Calculated properties

Within RPBE on rescaled rev-vdW-DF2 geometries, an interstitial O atom beneath the W(100) surface (1.2 O nm⁻², minimum-energy subsurface site no deeper than 2.15 Å) (remark: the same calculation in rev-vdW-DF2 missed its lab check on pure metals) is found to have an absorption energy (O taken from gaseous H2O minus H2, negative if exothermic) of 2.91 eV and an energy relative to O on the surface of 4.43 eV.
ZnO in the NaCl (B1) structure with 12.5% scandium on the metal sites and compensating metal vacancies on 6.25% of them (unstressed, disorder represented by a single Zn39Sc6O48 quasirandom cell) was studied in r²SCAN+rVV10, where its effective coordination number of Sc equals 5.9, its mean bond length of Sc equals 2.107 Å, its effective coordination number of Zn equals 5.7, its mean bond length of Zn equals 2.116 Å, its effective coordination number of O equals 5.5 and its mean bond length of O equals 2.117 Å.
the gas-phase protolysis Ti(N(CH3)2)2Cl2 + HI → Ti(N(CH3)2)Cl2I + HN(CH3)2 was studied in ωB97M-V//ωB97X-D3(BJ), where its Eckart tunneling factor at the highest transition state (100 °C) equals 1, its Eckart tunneling factor at the highest transition state (200 °C) equals 1, its Eckart tunneling factor at the highest transition state (300 °C) equals 1 and its Eckart tunneling factor at the highest transition state (400 °C) equals 1.
Within DD-PBE0 on HSE06 geometries, a pair made of calcium at the gallium position and beryllium at the gallium position (Ca_Ga–Be_Ga) in monoclinic gallium oxide (charge -1, spin 1/2, on the Ga site with 4 O at a mean 1.84 Å and the Ga site with 6 O at a mean 2.00 Å, about C1 symmetry, nucleus: Ca with 6 O at 2.15 to 2.35 Å, part of the defect, 2.33 Å from the atom with the most spin) (remark: the isotropic part lacks core polarization) is found to have an isotropic ⁴³Ca hyperfine coupling a of 2.25 MHz and an axial ⁴³Ca hyperfine coupling b (A∥ = a + 2b) of -0.33 MHz.
Within PBEsol on HSE06 geometries, an O vacancy (charge +2; 3.7 Å into the amorphous HfO2 from the interface; nearest its centre are O at 0.6 Å, Hf at 1.9 Å and Hf at 2.1 Å) in a stack of a-HfO2 on a-InGaZn4O7 (remark: atoms' shifts narrowly missed their lab check; one small model of the interface; includes a wider rearrangement of the stack; atoms move off their sites; the defect has rebonded away from its first site) is found to have an initial-state O 1s binding-energy shift caused by the defect (one atom 2.7 Å from the defect's centre) of 0.54 eV, an initial-state O 1s binding-energy shift caused by the defect (one atom 2.8 Å from the defect's centre) of 0.27 eV, an initial-state O 1s binding-energy shift caused by the defect (one atom 2.9 Å from the defect's centre) of 0.24 eV, an initial-state O 1s binding-energy shift caused by the defect (one atom 3.1 Å from the defect's centre) of 0.42 eV, an initial-state O 1s binding-energy shift caused by the defect (one atom 3.3 Å from the defect's centre) of 0.04 eV and an initial-state Hf 4f binding-energy shift caused by the defect (one atom 3.4 Å from the defect's centre) of 0.27 eV.
Co on C's site in C in Fd-3m (net spin 0 μB at charge +1 and 1 μB at charge 0) was studied in r2SCAN (remark: such energies were too low in their lab check), where its vertical emission energy if radiative (electron capture at charge +1) equals 2.52 eV, its vertical photoionization energy (electron release from charge 0) equals 3.00 eV, its vertical emission energy if radiative (hole capture at charge 0) equals 1.36 eV and its vertical photoionization energy (hole release from charge +1) equals 1.84 eV.
Randomly distributed substitutional Ta on W sites in WC (tungsten carbide) in P-6m2 (24% of W sites, equivalent to 11.8 per 100 total lattice sites) was studied in PBEsol, where its typical distance from Ta to the nearest Ta equals 2.89 Å, its typical distance from Ta to the nearest W equals 2.84 Å, its typical distance from Ta to the nearest C equals 2.21 Å, its typical distance from W to the nearest W equals 2.84 Å, its typical distance from W to the nearest C equals 2.18 Å and its typical distance from C to the nearest C equals 2.81 Å.
Within harmonic transition-state theory on optB88-vdW//rev-vdW-DF2, Si2H6* dissociation to 2 SiH3* on Rh(211) pre-covered with 5.6 Cl atoms/nm² (slab area 1.07 × 10⁻¹⁴ cm² per cell) (remark: the same calculation in rev-vdW-DF2 missed its lab check on clean surfaces' barriers; the path may rise further; any barrier to entering the layer is left out; only an estimate, as no saddle converged) is found to have a log10 of the reaction probability per collision from the gas (300 °C, if the layer doesn't block it) of -0.7.
Within r2SCAN, an O atom (neighbours Ga at 1.82 Å (which has 4 O), Ga at 1.94 Å (4 O), Zn at 2.02 Å (5 O); 3.71 Å from the defect) at interstitial H (charge -1; as H on metal; nearest metals Zn at 1.6 Å, Ga at 1.8 Å, Ga at 2.9 Å, Zn at 3.1 Å and Zn at 3.2 Å) in amorphous GaZnO_x (Ga/Zn = 2/1) (remark: such values missed their lab check; a learned potential made the glass; usually not the lowest form at this charge) is found to have a quadrupole coupling C_Q of ¹⁷O of 5.20 MHz and a field-gradient asymmetry η of 0.85.
Within HSE06 on r²SCAN geometries, an O atom (of a hydroxyl; neighbours Ga at 1.86 Å (which has 4 O), Ga at 1.90 Å (4 O); H at 0.999 Å; 1.0 Å from the defect) at interstitial H (charge -1; as a hydroxyl; nearest metals Ga at 2.4 Å, Ga at 2.5 Å, Ga at 2.5 Å, In at 2.9 Å and Ga at 3.2 Å) in amorphous InGaO_x (In/Ga = 1/2) (remark: such values missed their lab check; a learned potential made the glass; metals trap two of the electrons, and in HSE06 such forms are almost never as stable as charge +1) is found to have a quadrupole coupling C_Q of ¹⁷O of 6.64 MHz and a field-gradient asymmetry η of 0.46.
An O atom (bonded to 4 In at 2.05 to 2.36 Å) in amorphous-phase In2O3 (defect-free quenched configuration #5) was studied in LAK on r²SCAN geometries (remark: such values missed their lab check; a learned potential made the glass), where its quadrupole coupling C_Q of ¹⁷O equals 2.42 MHz.
the gas-phase ligand exchange Ti(CH3)3I + Al(CH3)3 → Ti(CH3)4 + Al(CH3)2I was studied in collision-limit rate theory on CCSD(T)//ωB97X-D3(BJ) (remark: not checked against measurements; no saddle was found, and the real rate may be far lower), where its log10 of an upper bound on the rate constant in cm³ molecule⁻¹ s⁻¹ (100 °C, high-pressure limit) equals -14.4, its log10 of an upper bound on the rate constant in cm³ molecule⁻¹ s⁻¹ (200 °C, high-pressure limit) equals -13.3, its log10 of an upper bound on the rate constant in cm³ molecule⁻¹ s⁻¹ (300 °C, high-pressure limit) equals -12.6 and its log10 of an upper bound on the rate constant in cm³ molecule⁻¹ s⁻¹ (400 °C, high-pressure limit) equals -12.0.
the gas-phase dissociative electron attachment e⁻ + YCl2(NMe2) → YCl2 + NMe2⁻ was studied in ωB97M-V//ωB97X-D3(BJ) (remark: not checked against measurements), where its thermochemical threshold energy at 0 K equals 3.34 eV.
The reaction Al-N + CH3OH → Al-OCH3 + H-N of one molecule with one Al-N bond in vitreous AlN (at one 1.9 Å bond picked for a low transition state, with the attacked Al bonded to 4 N, and the leaving N to 5 Al at angles of 85°, 96°, 104° and 133° to the bond) was studied in r²SCAN on r²SCAN+rVV10 geometries (remark: barely checked against measurements; a learned potential made the glass; other bonds change too; probably about 0.2 eV too low, to judge by coupled cluster on molecules; the search is unsure in glasses with a metal; includes the molecule's move from another atom, where it may react more easily; next to no barrier is left with zero-point energy; the attacked bond doesn't fully break), where its activation barrier (from the molecule's lowest state beside the bond) equals 0.01 eV.
Within r²SCAN ΔSCF, Cu on Ga's site next to a vacancy of As in zinc-blende GaAs in F-43m (charge -1, atom: Cu with 3 As at 2.30 to 2.31 Å, part of the defect) (remark: such values missed their lab check, which had only other elements; one k-point can split like atoms by about 0.3 eV) is found to have a core-level Cu 2p binding-energy shift (relative to Cu on Ga's site at charge -2) of 0.41 eV, an initial-state part of the Cu 2p shift (relative to Cu on Ga's site at charge -2) of 0.11 eV and a final-state (screening) part of the Cu 2p shift (relative to Cu on Ga's site at charge -2) of 0.30 eV.
Within RPBE ΔSCF on r²SCAN+rVV10 geometries, a surface Cu atom (bonded to 9 Cu, and to Sb of the adsorbate; level with the adsorbate-free surface's top heavy atom; one of 2 alike) beside intact adsorbed Sb(NMe2)3 on adsorbate-free Cu(111) (adsorbate coverage of 1.14 per nm²) (remark: its lab check passed, but had no case like this) is found to have a core-level Cu 2p3/2 binding energy (from the Fermi level, calibrated to one measured line) of 932.79 eV and a core-level Cu 2p3/2 binding-energy shift (relative to the substrate's own line) of -0.02 eV.